Calculated properties

cubic PtSbSe in P213 (r²SCAN geometry) was studied in PBEsol + Boltzmann transport with a constant relaxation time (remark: the same calculation in r2SCAN missed its lab check on Hall coefficients for a constant mean free path; the mean Hall coefficient's sign depends on the scattering that is assumed), where its ordinary low-field Hall coefficient RH at 295 K (negative for electrons) equals -4.63 ×10⁻¹⁰ m³/C. Within PBE0-D3(BJ)//ωB97X-D3(BJ), vapor-phase SiF2 insertion into a bond of TaBr5 producing Ta(SiBrF2)Br4 (remark: the same calculation in ωB97M-V missed its lab check on transition metals' reaction enthalpies) is found to have an enthalpy of reaction at 298 K of -124.9 kJ/mol. A C atom (bonded to 2 H, N and C) of intact adsorbed BuNH2 on adsorbate-free Cu (111) facet (adsorbed at an areal density of 1.14/nm²) was studied in r2SCAN on r2SCAN+rVV10 geometries (remark: the hole is probably overscreened in this small cell), where its C Bader charge (core-hole state, incl. hole charge) equals -0.78 e and its adsorbate Bader electron gain in the core-hole state (overstates charge transfer) equals 0.39. The removal of one surface atom as GeO(g) on O-modified H:Si0.5Ge0.5(100)-(2×1) (6.5 O adsorbed per nm², initially one H per dimer atom) (surface unit cell of 1.23 nm²) was studied in HSE06//r2SCAN+rVV10 (remark: not checked against measurements; a rebuilt layer, which a real surface needn't reach; an upper bound; one random arrangement of the alloy), where its removal energy at the easiest site found, with any ligands taken from the surface equals 4.24 eV. the coincidence interface of Ru(0001) with bcc Ta(110) (6:5 coincidence cell, rotation angle 19.5°, Ta strained by 0.2% and -1.8%) was studied in r2SCAN+rVV10 (remark: the same calculation in r2SCAN missed its lab check; an idealized interface), where its work of adhesion (W_adh) equals 5.92 J/m^2. AlB2-type vanadium diboride in P6/mmm was studied in rev-vdW-DF2 (remark: not checked against measurements), where its Gibbs formation energy at 200 °C, harmonic phonons equals -0.735 eV per atom, its Gibbs formation energy at 300 °C, harmonic phonons equals -0.731 eV per atom and its Gibbs formation energy at 400 °C, harmonic phonons equals -0.728 eV per atom. Cu diffusion in fcc Au (bulk) was studied in PBEsol (remark: the same calculation in r2SCAN missed its lab check), where its Em of the Cu–vacancy complex on Au sites equals 0.64 eV. Within LC-ωPBE-D3(BJ)/SMD//B3LYP-D4, the reaction in water in which HO2⁻ oxidizes the Ge-H bond of Ge(SiH3)(OH)2-H (a molecular model of SiGe) (3 extra explicit H2O, [etchant] = 1 M, multistep oxidation, not the lowest path found) (remark: this method missed its lab check; ωB97M-V's barriers for Ge and SiGe are far above those from measured etch rates) is found to have an effective activation Gibbs energy at 25 °C (maximum rise above the lowest preceding minimum, reactants included) of 130.8 kJ/mol.